Simulation summary

gaseous AlCl(NEtMe), name: chloro(ethylmethylamido)aluminium by r²SCAN-D4//ωB97X-D3(BJ) (remark: not checked against measurements) => first vertical ionization energy 7.91 eV, adiabatic ionisation potential (AIP) for forming the rearranged cation 6.67 eV, VEA 0.94 eV, EA_ad 1.54 eV, anion VDE 1.99 eV
gaseous Si(OSiH3), name: (siloxo)silicon by CCSD(T)//ωB97X-D3(BJ) (remark: not checked against measurements) => first vertical ionization energy 6.70 eV, adiabatic ionisation energy 6.23 eV, VEA 0.55 eV, EA_ad 0.77 eV, anion VDE 1.00 eV
gaseous Mo(PF3)4, name: tetrakis(trifluorophosphine)molybdenum by B2GP-PLYP-D3(BJ)//ωB97X-D3(BJ) (remark: not checked against measurements) => first vertical ionization energy 9.16 eV, adiabatic ionisation energy 8.45 eV, VEA 1.99 eV, EA_ad 2.36 eV, anion VDE 2.88 eV
gaseous NiBr(NH2), name: amidobromonickel by PBE0-D3(BJ)//ωB97X-D3(BJ) (remark: not checked against measurements; lacks the spin-orbit correction) => first vertical ionization energy 9.48 eV
gaseous AsHF, name: fluorohydridoarsenic by r²SCAN-D4//ωB97X-D3(BJ) (remark: not checked against measurements) => first vertical ionization energy 9.48 eV, adiabatic ionisation energy 9.41 eV, VEA 1.02 eV, EA_ad 1.13 eV, anion VDE 1.20 eV
gaseous SnMe(OH)2, name: dihydroxo(methyl)tin by r²SCAN-D4//ωB97X-D3(BJ) (remark: not checked against measurements) => first vertical ionization energy 8.11 eV, adiabatic ionisation energy 7.30 eV, VEA 1.50 eV, EA_ad 2.16 eV, anion VDE 2.56 eV
gaseous AlCl2Br, name: bromodichloroaluminium by CCSD(T)//ωB97X-D3(BJ) => first vertical ionization energy 11.41 eV, adiabatic ionisation energy 10.99 eV
gaseous Ta(NMe2), name: (dimethylamido)tantalum by PBE0-D3(BJ)//ωB97X-D3(BJ) (remark: not checked against measurements; not a one-electron transition, so may not be a spectrum's first strong band) => first vertical ionization energy 6.43 eV
gaseous TaF5(C2H4), name: (ethylene)pentafluorotantalum by B2GP-PLYP-D3(BJ)//ωB97X-D3(BJ) (remark: not checked against measurements) => first vertical ionization energy 11.95 eV, VEA 0.36 eV, EA_ad 1.65 eV, anion VDE 2.88 eV
gaseous Si(O)Me2, name: dimethyloxosilicon by B2GP-PLYP-D3(BJ)//ωB97X-D3(BJ) (remark: not checked against measurements) => first vertical ionization energy 9.93 eV, adiabatic ionisation energy 9.50 eV, EA_ad 0.30 eV, anion VDE 1.20 eV
gaseous SiHFCl, name: chlorofluorosilyl radical by B2GP-PLYP-D3(BJ)//ωB97X-D3(BJ) (remark: not checked against measurements) => first vertical ionization energy 9.25 eV, VEA 1.16 eV, anion VDE 2.67 eV
gaseous AlH3(CO), name: carbonyltrihydridoaluminium by B2GP-PLYP-D3(BJ)//ωB97X-D3(BJ) (remark: not checked against measurements) => first vertical ionization energy 10.76 eV, adiabatic ionisation potential (AIP) for forming the cation as weakly bound fragments 8.86 eV, EA_ad 0.64 eV, anion VDE 1.57 eV
gaseous TaCpCl4, name: tetrachloro(cyclopentadienyl)tantalum by r²SCAN-D4//ωB97X-D3(BJ) (remark: not checked against measurements) => first vertical ionization energy 9.30 eV, adiabatic ionisation energy 9.03 eV, VEA 1.92 eV, EA_ad 2.19 eV, anion VDE 2.35 eV
gaseous Ga(SiCl3)Cl2, name: dichloro(trichlorosilyl)gallium by r²SCAN-D4//ωB97X-D3(BJ) (remark: not checked against measurements) => first vertical ionization energy 10.06 eV, adiabatic ionisation energy 9.50 eV, VEA 1.07 eV, EA_ad 2.17 eV, anion VDE 3.23 eV
gaseous Rh(iPr-amd)(CO), name: carbonyl(N,N'-diisopropylacetamidinato)rhodium by B2GP-PLYP-D3(BJ)//ωB97X-D3(BJ) (remark: not checked against measurements; spin-contaminated) => first vertical ionization energy 7.36 eV
gaseous GeMe2(OMe), name: methoxodimethylgermanium by CCSD(T)//ωB97X-D3(BJ) (remark: not checked against measurements) => first vertical ionization energy 7.43 eV, adiabatic ionisation energy 6.31 eV, VEA 0.85 eV, EA_ad 1.57 eV, anion VDE 2.13 eV